1. KAlGeO4 in #159, gallium-on-germanium substitution (Ga(Ge)), 1 in 6: LDA total spin magnetic moment of the cell 1 Bohr magnetons, maximum site-projected spin moment 0.195 Bohr magnetons